{"compound": "C49-TiSi2", "method": "PBEsol", "density of states within about 0.2 eV of the Fermi level [states/eV per atom]": 0.262}
{"compound": "trigonal RhCu2Al3 (11-20)", "space_group": "P-3m1", "system": "4.2 Å thin film", "method": "SOGGA", "remark": "doubtful", "density of states within about 0.2 eV of the Fermi level [states/eV per atom]": 0.390}
{"compound": "Pt3Sn2", "space_group": "Pnma", "system": "(110) surface, 8.9 Å film", "method": "HSE06", "density of states within about 0.2 eV of the Fermi level [states/eV per atom]": 0.367}
{"compound": "rhombohedral Sc4Ir2Rh", "space_group": "R-3m", "method": "PBEsol", "density of states within about 0.2 eV of the Fermi level [states/eV per atom]": 0.551, "shear modulus (Hill average) [GPa]": 50.37, "Young's modulus (Hill average) [GPa]": 134.3, "elastic constant C11 [GPa]": 201.1, "elastic constant C12 [GPa]": 100.0, "elastic constant C13 [GPa]": 106.8}
{"compound": "hexagonal WMo2Ru3", "space_group": "P-6m2", "method": "r²SCAN+SOC", "density of states within about 0.2 eV of the Fermi level [states/eV per atom]": 0.809}
{"compound": "Ta3WRu2", "system": "(101)-oriented film, roughly 9 Å in thickness, corresponding to a {310} face of the cubic parent", "method": "HSE06", "density of states within about 0.2 eV of the Fermi level [states/eV per atom]": 0.524}
{"compound": "tetragonal PtNi3 (100)", "space_group": "I4/mmm", "system": "5.4 Å thin film", "method": "PBEsol", "density of states within about 0.2 eV of the Fermi level [states/eV per atom]": 1.583, "spin polarisation near the Fermi level [%]": -64.34, "largest spin moment on one atom [μB]": 0.837}
{"compound": "orthorhombic MoCoNi2Si5 (010)", "space_group": "Imm2", "system": "3.8 Å thin film", "method": "HSE06", "density of states within about 0.2 eV of the Fermi level [states/eV per atom]": 0.475}
{"compound": "La2Ni3Si2", "system": "(001)-oriented film, ≈12-Å-thick layer with the outermost Ni substituted by Pt, indices in the ordered crystal's lattice basis", "method": "r²SCAN", "density of states within about 0.2 eV of the Fermi level [states/eV per atom]": 0.579}
{"compound": "rhombohedral Ir2Ni3", "space_group": "R-3m", "method": "PBEsol", "density of states within about 0.2 eV of the Fermi level [states/eV per atom]": 1.665, "spin polarisation near the Fermi level [%]": -8.47, "shear modulus (Hill average) [GPa]": 139.8, "Young's modulus (Hill average) [GPa]": 359.5, "elastic constant C11 [GPa]": 519.8, "elastic constant C12 [GPa]": 206.8}
{"compound": "tetragonal MgY2Sc (110)", "space_group": "P4/mmm", "system": "12.4 Å thin film", "method": "r²SCAN+rVV10", "density of states within about 0.2 eV of the Fermi level [states/eV per atom]": 1.560}
{"compound": "rhombohedral Hf3ZrCN2 (11-20)", "space_group": "R3m", "system": "4.8 Å thin film", "method": "HSE06", "density of states within about 0.2 eV of the Fermi level [states/eV per atom]": 0.360}
{"compound": "cubic ScHfRhCo (110)", "space_group": "F-43m", "system": "4.5 Å thin film", "method": "optB86b-vdW", "density of states within about 0.2 eV of the Fermi level [states/eV per atom]": 0.825, "largest spin moment on one atom [μB]": 0.000}
{"compound": "trigonal Ni2CuIn2", "space_group": "P3m1", "method": "r²SCAN+rVV10", "density of states within about 0.2 eV of the Fermi level [states/eV per atom]": 0.557}
{"compound": "Pd3Se2", "space_group": "R32", "system": "(0001) surface, 5.2 Å film", "method": "HSE06", "density of states within about 0.2 eV of the Fermi level [states/eV per atom]": 0.544}
{"compound": "orthorhombic LaPtAl (001)", "space_group": "Pnma", "system": "11.7 Å thin film", "method": "HSE06", "density of states within about 0.2 eV of the Fermi level [states/eV per atom]": 0.570}
{"compound": "monoclinic La3Au4Sn2", "space_group": "C2/m", "method": "PBEsol", "density of states within about 0.2 eV of the Fermi level [states/eV per atom]": 0.387, "shear modulus (Hill average) [GPa]": 35.72, "Young's modulus (Hill average) [GPa]": 93.96, "Poisson's ratio (Hill average)": 0.315, "longitudinal speed of sound in a polycrystal [km/s]": 3.488, "transverse speed of sound in a polycrystal [km/s]": 1.812}
{"compound": "Hf3Si", "system": "(100) film, about 11 Å thick, with Mn for the outermost Hf", "method": "HSE06", "density of states within about 0.2 eV of the Fermi level [states/eV per atom]": 0.437, "spin polarisation near the Fermi level [%]": -7.08, "largest spin moment on one atom [μB]": 4.248}
{"compound": "Sc4CNO2", "space_group": "I4/mmm", "system": "(100) surface, 11.2 Å film", "method": "MS1", "density of states within about 0.2 eV of the Fermi level [states/eV per atom]": 0.159}
{"compound": "monoclinic La3Pt4Ge2 (110)", "space_group": "C2/m", "system": "8.0 Å thin film", "method": "PBEsol", "density of states within about 0.2 eV of the Fermi level [states/eV per atom]": 0.671}
{"compound": "orthorhombic Fe3N2 (001)", "space_group": "Pnma", "system": "22.0 Å thin film", "method": "PBEsol", "density of states within about 0.2 eV of the Fermi level [states/eV per atom]": 0.799, "spin polarisation near the Fermi level [%]": -27.50, "largest spin moment on one atom [μB]": 2.050}
{"compound": "tetragonal WRh2 (001)", "space_group": "I4_1/amd", "system": "17.2 Å thin film", "method": "SG4", "density of states within about 0.2 eV of the Fermi level [states/eV per atom]": 0.753}
{"compound": "tetragonal RhPt2Ni2Al5", "space_group": "P4/mmm", "method": "SOGGA", "density of states within about 0.2 eV of the Fermi level [states/eV per atom]": 0.376}
{"compound": "Ti5In4Al", "space_group": "P4/mmm", "method": "r²SCAN", "density of states within about 0.2 eV of the Fermi level [states/eV per atom]": 0.742}